Simulation summary

## Ni3Ga7 (Im-3m), Fe substituting for Ni, 1 in 12
r²SCAN+rVV10 results
density of states within about 0.4 eV of the Fermi level: 0.330 states/eV per atom

## C15 TaV2 (Fd-3m, No. 227), substitutional calcium on the tantalum site (Ca(Ta)), 1-in-8 replacement
TM results
density of states within about 0.4 eV of the Fermi level: 1.385 states/eV per atom

## Al2Au3NiZr2 (P3m1, No. 156)
r2SCAN meta-GGA results
density of states within about 0.4 eV of the Fermi level: 0.458 states/eV per atom

## Al3CuNiPdZr3 (P-6, No. 174)
r2SCAN meta-GGA results
density of states within about 0.4 eV of the Fermi level: 0.584 states/eV per atom

## ordered PtSSe0.6Te0.4 (P3m1, No. 156), neutral missing tellurium atom (V(Te)) (site 2 of 2), 45 atoms per supercell
HSE06+D3(BJ) results
density of states within about 0.4 eV of the Fermi level: 0.190 states/eV per atom

## Al2CoCuNi (P3m1, No. 156), substitutional lithium on the copper site (Li(Cu)), 1-in-6 replacement
SCAN+rVV10 results
density of states within about 0.4 eV of the Fermi level: 0.564 states/eV per atom

## CNNbZr (Pmm2, No. 25), neutral missing niobium atom (V(Nb)) (next to 4 C and 2 N), 32 atoms per supercell
optB88-vdW results
density of states within about 0.4 eV of the Fermi level: 0.309 states/eV per atom

## Co3In7 (Im-3m)
DFT (PBEsol) results
density of states within about 0.4 eV of the Fermi level: 0.934 states/eV per atom
spin polarisation near the Fermi level: -25.84 %
largest spin moment on one atom: 0.393 μB